DFT results

Ge4SeS3 (space group P-1), Rh on Ge's site, an ordered alloy, on the 2i site with 2 S + 1 Se neighbours at a mean 2.48 Å, in the growth that favours it most, with chemical potentials relative to the elements of -1.61 eV for Rh and 0 eV for Ge by r2SCAN+rVV10 with HSE06 band edges (remark: not checked against measurements) -> defect formation energy of the -2 charge state for EF at the valence band edge 3.83 eV
surface reaction cyclo[C(O)CCH2CHCCCH2CH2](ads) → cyclo[C(O)CCHCHCCCH2CH2](ads) + H(ads) on Ir(100) by optB88-vdW//rev-vdW-DF2 (remark: not checked against measurements) -> reaction energy for separately adsorbed reactants and products -0.04 eV
otherwise H-terminated Ge(001)-(2×1), reaction SiH2CH3* + H* → SiH2* + CH4(g) (elimination from an adsorbed fragment; the group's CH3 leaves with the other site's H) at neighbouring atoms of two dimers in one row (Ge-SiH2CH3 and Ge-H), 2.56 nm² surface cell by r2SCAN+rVV10 (remark: not checked against measurements; a lower path may exist; a spin crossing wasn't calculated; a state with two lone dangling bonds may have a lower, spin-polarized form; other bonds change too; the path's product lies well above the lowest) -> barrier for the back reaction of the adsorbed products 1.09 eV
reaction Co(CO)3(NO)* → Co(CO)2(NO)* + CO* on Co/Si-terminated CoSi(100) precovered with 3.4 CO per nm², surface cell area 1.17 nm² by harmonic transition-state theory on RPBE//rev-vdW-DF2 (remark: an adsorbed state may be short-lived; it may split as it lands; no saddle, as the path falls straight to the products; may be too fast, as any rise to the separated fragments isn't counted; further bonds break past the saddle) -> log10 k_fwd (s⁻¹) at 200 °C 9.0, log10 k_fwd (s⁻¹) at 300 °C 9.6, log10 k_fwd (s⁻¹) at 400 °C 10.1
Re_6 cluster on α-cristobalite SiO2(101) (2.4 OSiMe3/nm², 2.4 OH/nm²), best structure from the search, no reaction with the substrate by GGA-PBEsol (remark: the same calculation in r2SCAN+rVV10 missed its lab check; an atom lies within the surface; may include a change of the surface itself; includes the cost of raising sunken adatoms to the surface; rests on an intact structure that is metastable against reacting with the surface) -> Eb/n relative to isolated adatoms (positive = attractive) 5.03 eV
amorphous ternary oxide containing indium and gallium in a mole ratio of 1 to 5, O atom (bonded to 3 Ga; 2.65 Å from the defect) at interstitial H (charge -1; as H on metal; nearest metals Ga at 1.5 Å, Ga at 3.0 Å, Ga at 3.0 Å, Ga at 3.2 Å and Ga at 3.3 Å) by r²SCAN (remark: such values missed their lab check; a learned potential made the glass; usually not the lowest form at this charge) -> ¹⁷O quadrupolar coupling constant C_Q 5.61 MHz, ηQ 0.52
elementary step *Al(CH3)3F + *WF5 → *Al(CH3)2F + *W(CH3)F5 on the W(110) surface by harmonic transition-state theory on optB88-vdW//rev-vdW-DF2 (remark: the same calculation in rev-vdW-DF2 missed its lab check on barriers; a pose with a barely broken bond is lower; a lower path, on which other bonds change too, may exist; the path's real top is probably higher; a lower minimum lies just before the saddle; only an estimate, as no saddle converged; further bonds break past the saddle) -> base-10 logarithm of the per-site forward rate constant in s⁻¹ at 200 °C and unit coverages 5.2, base-10 logarithm of the per-site forward rate constant in s⁻¹ at 300 °C and unit coverages 6.6, base-10 logarithm of the per-site forward rate constant in s⁻¹ at 400 °C and unit coverages 7.6
sapphire (Al2O3), complex of a C-on-O substitution and a Ga-on-Al substitution, charge 0, spin 1, about C1 symmetry, nucleus: Al with 5 O at 1.85 to 1.99 Å and 1 C at 1.94 Å, 1.94 Å from the atom with the most spin by HSE -> aluminum-27 nuclear quadrupole coupling eQV_zz/h -9.40 MHz, quadrupolar asymmetry parameter ηQ 0.32, Voronoi spin population of the atom 0.037 electrons, Ns↑ − Ns↓ in the atom's PAW sphere 0.002 electrons, p contribution to the site's PAW-sphere spin magnetisation 0.010 electrons, atomic d spin population ρd (PAW sphere) 0.011 electrons
gas-phase ion-pair formation e⁻ + HfF2(NMe2) → HfF2⁻ + NMe2⁺ (rearranged) + e⁻ by B2GP-PLYP-D3(BJ)//ωB97X-D3(BJ) (remark: not checked against measurements) -> thermochemical onset at 0 K 8.92 eV
the gas-phase ligand exchange MoHCp(CO)3 + Zn(C2H5)2 → Mo(C2H5)Cp(CO)3 + ZnH(C2H5) by ωB97X-D3(BJ) -> bond length r(Mo–H) (reactant 1, reacting bond) 1.70 Å, Mayer bond order in reactant 1 of the Mo–H bond involved in the reaction 0.72, Hirshfeld atomic charge on molybdenum in reactant 1 0.30 e, length of the reacting Zn–C bond in the second reactant 1.96 Å, Mayer bond order (MBO) of the reactive Zn–C bond in the second reactant 0.97, q_Hirshfeld(Zn) in reactant 2 0.48 e
polar orthorhombic (Pca21) Hf0.5Zr0.5O2 with Ba on 3.12% of the cation sites and compensating vacancies on 1.56% of the O sites, clamped to the polar phase's (001) plane at +1% biaxial strain, in its own lowest orientation, one quasi-random Zr16Hf15BaO63 cell by DFT-LDA (remark: not checked against measurements) -> calculated energy band gap (counting any defect levels) 3.79 eV
2H-WSe2 (P63/mmc) with Cl on 6.25% of the Se sites (2.0×10²¹ cm⁻³), bulk layered crystal, periodic array of neutral dopants, at the undoped r2SCAN+rVV10 lattice, no spin-orbit coupling by LAK on r2SCAN+rVV10 geometries (remark: the same calculation in HSE06 missed its lab check) -> optical effective mass of the undoped host in the rigid-band approximation at the same electron concentration 0.629 m_0, unscreened ħω_p (undoped host, rigid bands, same electron concentration) 2.10 eV
non-crystalline MgSiO3, reaction Si-O + HCl → Si-Cl + H-O of one molecule with one Si-O bond, at one typical 1.62 Å bond of the attacked SiO4 unit, leaving O shared by 1 Si and 2 Mg, its other bonds at 97° and 129° to this one by r2SCAN on r2SCAN+rVV10 geometries (remark: the same calculation in r2SCAN+rVV10 missed its lab check on reaction energies; a learned potential made the glass; other bonds change too; the search is unsure in glasses with a metal; the molecule splits at another bond first) -> reaction energy ΔE referenced to the isolated molecule and the bare glass, negative if favorable 2.58 eV
amorphous ternary oxide containing gallium and zinc in a mole ratio of 5 to 1, O atom (bonded to 2 Ga and 2 Zn; 3.72 Å from the defect) at interstitial H (charge +1; as a hydroxyl; nearest metals Ga at 2.4 Å, Ga at 2.4 Å, Ga at 2.4 Å, Ga at 2.5 Å and Ga at 2.9 Å) by r²SCAN (remark: such values missed their lab check; a learned potential made the glass) -> ¹⁷O quadrupolar coupling constant C_Q -2.90 MHz, ηQ 0.34
amorphous In-Ga-Zn-O (In:Ga:Zn = 3:2:1), O atom (bonded to 1 In and 2 Ga; to 2 In and 2 Ga without the defect; 2.50 Å from the defect) at interstitial H (charge -1; as a hydroxyl; nearest metals In at 2.6 Å, Ga at 2.6 Å, In at 2.6 Å, In at 2.6 Å and Ga at 2.9 Å) by LAK on r2SCAN geometries (remark: such values missed their lab check; a learned potential made the glass; it may ionize in a larger cell; metals trap two of the electrons, and in HSE06 such forms are almost never as stable as charge +1) -> ¹⁷O quadrupolar coupling constant C_Q 4.81 MHz
clean GaAs(110) under +3.0% biaxial strain, neutral Sb atom on As's site, 1.44 nm² surface cell by r2SCAN+rVV10 -> Bader charge of the Sb atom in the top atomic layer -0.28 e, net Bader charge on the Sb atom in the second atomic layer -0.41 e, Bader partial charge on antimony in the 3rd atomic layer -0.42 e, Sb Bader charge (4th atomic layer) -0.40 e, Bader charge of the Sb atom in the sixth atomic layer -0.41 e
Mg-substituted polar orthorhombic Hf0.75Zr0.25O2 with Mg on 3.12% of cation sites and 1.56% of the O sites vacant to compensate it, mechanically free, single SQS configuration Hf23Zr8MgO63, uniform polarization flip, spacer layers turn polar and polar layers turn into spacers by DFT-LDA (remark: not checked against measurements) -> energy of the switched state referenced to the as-built state, dopants staying on the same sites 21.6 meV per formula unit, spontaneous polarisation along c, taken as half the switched charge 53.1 μC cm⁻²
hydroxylated monoclinic HfO2 (001) facet with 7.6 μ-OH groups per nm², surface Hf atom (bonded to 6 O, and to Cl of the adsorbate; 1.1 Å below the adsorbate-free surface's top heavy atom; one of 2 alike) beside intact adsorbed HfCl4, 0.95 nm⁻² coverage by HSE06 ΔSCF on r2SCAN+rVV10 geometries (remark: its lab check passed, but had no case like this; partly dissociated, with a bond stretched by over 18%; less sure for a transition metal in a compound) -> EB(Hf 4f7/2) − EB(substrate Hf 4f7/2) -0.05 eV
a 2-atom Mg cluster on bare β-Si3N4(0001), unreacted with the surface by r2SCAN+rVV10 (remark: this method missed its lab check; the surface is metastable, as it has a lower form) -> energy difference between heaped or upright and flat-lying structures (former minus latter) 3.46 eV
pristine Al(111), Si atom (in Cl5Si2; bonded to 2 Cl and Si, and to Al of the surface) of reacted Si2Cl6 (split into Cl5Si2 (on Al) and Cl (on Al)), 0.91 nm⁻² coverage by r2SCAN on r2SCAN+rVV10 geometries (remark: other products may be lower) -> net Bader charge of the silicon atom in the ground state 0.92 e, Bader atomic charge q(Si) in the core-hole final state, hole charge counted 0.26 e, number of electrons gained by the adsorbate on core-hole formation from Bader analysis, which overestimates the charge transfer 0.68
InP (space group F-43m), ordered alloy with N on 1 of 8 P sites, electrically neutral F-43m cell of In8P7N, tensile test along [111], fully relaxed apart from the imposed strain by RPBE (remark: not checked against measurements; the structure may change to another form before the highest stress; the functionals may not fail in the same way; earlier instabilities weren't tested; the guest probably rearranges at a first, lower peak) -> ideal tensile strength (a later, higher peak of the true stress) 7.30 GPa
Si(110), with one H on each top Si atom, etch step (*Si)(*SiH)2SiH + Cl2(g) → (*Si)(*SiH)SiHCl + *SiHCl (Cl2 breaking the Si-Si chain bond), 1.25 nm² cell by HSE06-D3(BJ)//r2SCAN+rVV10 (remark: not checked against measurements) -> reaction energy ΔEr (product relative to isolated reactants) -2.16 eV, reaction energy at the most favourable site found (product relative to separated reactants) -2.62 eV
SiMe3(NMe2) adsorbed on hydroxylated MgO(111), with 13.1 bridging OH per nm², molecular adsorption, coverage 1.09 nm⁻² by r2SCAN+rVV10 -> shortest H···N hydrogen-bond distance (surface O-H donor) 2.15 Å
amorphous ternary oxide containing indium and zinc in a mole ratio of 2 to 1, Zn atom (neighbours O at 1.97, 1.99, 2.05, 2.09 and 2.43 Å; nearest metal In at 2.91 Å; 3.1 Å from the defect) at an O vacancy (charge +2; the missing O was bonded to 2 In and 1 Zn; nearest metals Zn at 1.5 Å, In at 2.1 Å, Zn at 2.7 Å, In at 2.9 Å and Zn at 3.1 Å) by HSE06 on r2SCAN geometries (remark: such values missed their lab check; a learned potential made the glass; the sign means little, as η is near 1) -> ⁶⁷Zn C_Q -15.9 MHz, ηQ 0.92
hexagonal wurtzite GaN(0001) slab between the N-terminated (111) surfaces of two VN electrodes shorted together, single-domain film of 8 cation layers, sharp interfaces, rocksalt VN electrodes strained to the film lattice by PBEsol on r2SCAN+rVV10 geometries (remark: not checked against measurements; an electrode reconstructed; sensitive to spin) -> internal electric field along the film normal (positive along the polarization) 1.3 MV/cm
V2AlC (space group P6_3/mmc), Zr-on-Al substitution by r²SCAN -> Zr magnetic moment 0 Bohr magnetons, trace of the relaxation volume tensor 8.1 Å3, d_min(Zr-V) 2.78 Å, d_min(Zr-Al) 2.92 Å
inverse spinel Zn2SnO4 (space group P4_122), Ti-on-Zn substitution, at the 4a Wyckoff position with 6 O nearest neighbours, average distance 2.13 Å by HSE (remark: a further charge may be stable; this method missed its lab check) -> upper limit of the stable charge-state range 2 e
amorphous In-Ga-Zn oxide (In:Ga:Zn = 10:1:1), Ga atom (bonded to 5 O; 3.65 Å from the defect) at interstitial H (charge -1; as H on metal; nearest metals In at 1.7 Å, In at 2.0 Å, In at 3.1 Å, In at 3.5 Å and Ga at 3.7 Å) by HSE06 on r2SCAN geometries (remark: such values missed their lab check; a learned potential made the glass; usually not the lowest form at this charge) -> gallium-71 quadrupolar coupling C_Q 21.5 MHz
NbN (space group P-6m2), Ni diffusion by exchange with a vacancy, substitutional on the Nb site, paired with V_Nb by optB86b-vdW on r2SCAN geometries (remark: the same calculation in r2SCAN missed its lab check) -> diffusion activation energy at constant vacancy concentration 2.21 eV
amorphous Ga-Zn oxide (Ga:Zn = 2:1), O atom (bonded to 1 Ga and 3 Zn; 3.83 Å from the defect) at an O vacancy (charge 0; the missing O was bonded to 3 Ga; nearest metals Ga at 1.6 Å, Ga at 1.7 Å, Zn at 3.4 Å, Zn at 3.4 Å and Ga at 3.5 Å) by r²SCAN (remark: such values missed their lab check; a learned potential made the glass; includes a lasting rearrangement of the glass) -> ¹⁷O quadrupolar coupling constant C_Q 0.70 MHz, ηQ 0.61
transition state of the gas-phase abstraction Cu(acac)2 + O → Cu(CH3C(O)CHC(CH2)O)(acac) + OH, quartet path; acac: acetylacetonate by ωB97X-D3(BJ) -> modulus of the imaginary frequency ω‡ 1584 1/cm, Hirshfeld group charge Q of the atoms originating from the first reactant 0.13 e, net spin population on the first reactant fragment 1.52
rhombohedral BaTiO3, S-on-O substitution, chemical potentials referenced to the elemental phases by rev-vdW-DF2 with HSE06 band edges (remark: not checked against measurements) -> ΔHf (EF = E_VBM + Eg/2) 4.17 eV, preferred defect charge q with the electron chemical potential at mid-gap 0.00 e